| compound | space group | system | theory | result |
|---|---|---|---|---|
| Sc2TiTe4 | Cmmm | - | DFT-PBEsol | lowest zone-centre optic mode frequency (negative when imaginary) 37.46 1/cm |
| Pb3GeSi6 | R3m | at the lattice parameters of Sn3GeSi6 | PET-OMat-S (machine-learned potential) | lowest zone-centre optic mode frequency (negative when imaginary) 19.35 1/cm |
| WNi4Cu | F-43m | - | MACE-MPA-0 (machine-learned potential) | modulus of rigidity (Hill average) 108.9 GPa; Young's modulus (Voigt–Reuss–Hill average) 286.6 GPa; elastic stiffness constant C11 368.6 GPa; elastic stiffness constant C12 205.2 GPa; elastic stiffness constant C44 131.9 GPa; VRH Poisson's ratio 0.316 |
| Cu2LuLaO2Te2 | P4mm | - | B1WC | V/N 19 A^3/atom |